DFT results

## monoclinic HfO2 in P21/c, C on O's site next to Mg on Hf's site, charge 0, spin 1, on the O site with 3 Hf at a mean 2.08 Å, about C1 symmetry, nucleus: O with 1 C at 1.33 Å, 1 Mg at 2.15 Å and 2 Hf at 2.18 to 2.73 Å, 1.33 Å from the atom with the most spin
r²SCAN on HSE06 geometries results
remark: the ground state is unsure
¹⁷O CQ: -6.04 MHz
net spin within the atom's Voronoi cell: 0.279 electrons